First-principles data

theta-Al2O3 in C2/m, Mg on Al's site next to a vacancy of O, charge 0, spin 1/2, on the O site with 3 Al at a mean 1.83 Å and the Al site with 6 O at a mean 1.93 Å, about C1 symmetry, nucleus: Al with 5 O at 1.85 to 1.91 Å, 3.45 Å from the atom with the most spin; DD-PBE0 on HSE06 geometries (remark: this charge is never the stable one); quadrupole coupling eQVzz/h of ²⁷Al: 9.08 MHz; net spin on the atom (in its Voronoi cell): 0.118 electrons
wurtzite AlN in P63mc, interstitial N next to interstitial N, charge -1, spin 1/2, about C1 symmetry, nucleus: Al with 5 N at 1.90 to 2.00 Å, 1.91 Å from the atom with the most spin; DD-PBE0 on HSE06 geometries (remark: the sign means little, as η is near 1); quadrupole coupling eQVzz/h of ²⁷Al: -9.74 MHz